First-principles data

With rev-vdW-DF2//r²SCAN+rVV10, we obtain for the reaction Sn* + 4 iPrOH(g) → Sn vacancy holding 4 H + Sn(OiPr)4(g) at a top Sn atom (originally bonded to 5 O) on uncovered (110) surface of SnO<sub>2</sub> in the rutile structure (surface unit cell of 1.29 nm²) (remark: r2SCAN+rVV10 missed its lab check on which materials etch; sensitive to the slab's thickness) an overall reaction energy per atom removed of -0.55 eV.

With HSE06, we obtain for an interstitial Fe atom in In<sub>4</sub>AsP<sub>3</sub> (P-43m, cubic) (ordered compound, μ<sub>i</sub> set to the pure elements) (remark: a lower state may be missing; a hybrid suits this metal reservoir poorly; not checked against measurements) a formation energy with Fermi level in mid gap of 1.16 eV, a most stable charge with Fermi level in mid gap of 2 e, a formation energy with Fermi level at valence band top (charge +2) of 0.01 eV and a formation energy with Fermi level at valence band top (charge +1) of 0.66 eV.